Calculated properties

| Crystal | Symmetry | System | Method | Remark | Result |
|---|---|---|---|---|---|
| (010)-oriented Zn₂Fr₂Te₃ surface | C2/m | film thickness 6.7 Å | HSE12s | doubtful: the cell's symmetry or starting geometry may have kept it from a lower structure | electron affinity (EA) 2.36 eV |
| PdRb₂H₆ | Fm3̄m | Rb-site Ba, on 1 of 8 sublattice sites | HSE | - | calculated maximum gap around the Fermi energy 4.093 eV; calculated highest occupied to lowest unoccupied eigenvalue gap 0.000 eV |
| Sn₃In₅Au₄ | I4̄2m | - | r2SCAN+SOC | doubtful: it includes the strain energy of another functional's geometry | formation energy from the elements -0.24 eV atom⁻¹ |
| CrTiN₂ | P3̄m1 | Cr-site In (site 2 of 2), on 1 of 12 sublattice sites | OFR2 | not the ground state | DOS within ~0.4 eV of E_F 0.328 states/eV per atom; spin polarization near the Fermi level 3.88 %; total spin magnetic moment of the cell 28.97 μB; highest spin moment of any atom 2.814 μB |
| (100)-oriented Zn₂Cd₃SeTe₄ surface | I4̄m2 | film thickness 8.8 Å | HSE | - | electron affinity (EA) 3.62 eV |
| B11 TiAg | P4/nmm | W substituting for Ag, 1 in 16 | DFT-LDA | doubtful: it includes the strain energy of another functional's geometry | substitutional energy 2.05 eV |
| (100)-oriented SnNbY surface | P4/nmm | film thickness 10.4 Å | r2SCAN+rVV10 | - | workfunction 3.83 eV |
| InSe (indium monoselenide) | - | freestanding sheet | r²SCAN | - | electron effective mass 0.19 m₀ |
| (100)-oriented CoSrSi surface | P4/nmm | film thickness 9.7 Å | GGA-PBEsol | - | workfunction 3.12 eV |
| In₄Se₃S | P6̄m2 | Se-site As (site 2 of 3), on 1 of 18 sublattice sites | rVV10 | doubtful | total spin magnetic moment of the cell 0.141 μB; highest spin moment of any atom 0.036 μB |
| Sn₄Ge₄Se₅Te₃ | Pm | freestanding sheet, 1L nanosheet | MS1 | doubtful: it includes the strain energy of another functional's geometry | formation energy from the elements -0.16 eV atom⁻¹ |
| Sn₃Pd₁₂Cr | P4/mmm | neutral Sn-on-Pd antisite defect (site 3 of 5), 32-atom host supercell | r²SCAN | - | mean radial displacement of the defect's first coordination shell (positive outward) -0.012 Å; largest displacement of a host atom 0.050 Å |
| Sc2Cr2CSi2 | C2/m | (100) surface, 4.2 Å film | HSE | - | DOS within ~0.2 eV of E_F 0.238 states/eV per atom; spin polarization near the Fermi level 44.72 %; highest spin moment of any atom 2.968 μB |
| ScRh2Si2 | I4/mmm | - | MGGAC | - | DOS within ~0.2 eV of E_F 0.403 states/eV per atom |
| RhYSr₃O₆ | R3̄c | Rh-site Ir, on 1 of 4 sublattice sites | r2SCAN+rVV10 | - | calculated maximum gap around the Fermi energy 2.383 eV; calculated highest occupied to lowest unoccupied eigenvalue gap 2.383 eV |
| (101̄0)-oriented ZnRh₃La₂ surface | P6₃/mmc | film thickness 14.5 Å | r2SCAN+SOC | - | workfunction 2.84 eV |